Simulation summary

| Compound | Symmetry | Functional | Remark | Elastic tensor component C$_{11}$ [GPa] | Elastic tensor component C$_{12}$ [GPa] | Elastic tensor component C$_{13}$ [GPa] | Elastic tensor component C$_{33}$ [GPa] | Elastic tensor component C$_{44}$ [GPa] |
|---|---|---|---|---|---|---|---|---|
| zinc aluminum carbide ZnAl$_2$C | R$\bar{3}$m, #166 | PBEsol | doubtful: the cell is unstable against strain in DFT | 220.6 | 34.62 | 17.32 | 286.8 | -14.81 |